Simulation summary

Ca1 Ir2 Nb1 Ti1 (I-4m2)
functional: DFT (r2SCAN)
ρ(300 K): 25.7 μΩ·cm

Cu2 Hf1 Ir1 (P4/mmm)
functional: DFT (r2SCAN)
ρ(300 K): 25.4 μΩ·cm

Au (gold) (Fm-3m), +0.75% uniaxial strain along [111]
functional: DFT-PBEsol
ρ(300 K): 2.4 μΩ·cm
experimental value: unstrained Au (Fm-3m): resistivity = 2.35 μΩ cm (DC)

C1 Hf2 N1 (Pmma), on the lattice of Nb2CN
functional: DFT (r2SCAN)
ρ(300 K): 19.6 μΩ·cm

Ga1 La1 Mg1 Zn2 (I-4m2)
functional: DFT (r2SCAN)
ρ(300 K): 26.3 μΩ·cm

Sr2CuAg (P4/mmm)
functional: DFT (r2SCAN)
ρ(300 K): 17.2 μΩ·cm

NbWAl (Cmcm)
functional: DFT (r2SCAN)
ρ(300 K): 16.0 μΩ·cm

Mo2 Nb1 V1 (F-43m)
functional: DFT-PBEsol
ρ(300 K): 5.6 μΩ·cm

Ir2 Sc3 Zn1 (P4/mmm)
functional: DFT (r2SCAN)
ρ(300 K): 12.9 μΩ·cm

Mg1 O1 Sc2 Zr1 (P4/mmm)
functional: DFT (r2SCAN)
ρ(300 K): 34.2 μΩ·cm

Al1 Ni1 Y1 (P-62m)
functional: DFT (r2SCAN)
ρ(300 K): 41.1 μΩ·cm

Pd7 Sn1 (Fm-3m)
functional: DFT-PBEsol
ρ(300 K): 20.9 μΩ·cm

Sc2ZrZn (P4/mmm)
functional: DFT-PBEsol
ρ(300 K): 68.9 μΩ·cm

Ag1 La1 Na1 Y1 (P4mm)
functional: DFT (r2SCAN)
remark: doubtful
ρ(300 K): 223.1 μΩ·cm

Cu4 In2 Mg1 Ti1 (P4/mmm)
functional: DFT (r2SCAN)
ρ(300 K): 18.2 μΩ·cm

Ge1 Zn3 (Pm-3m), on the lattice of Cu3Ge
functional: DFT-PBEsol
ρ(300 K): 3.5 μΩ·cm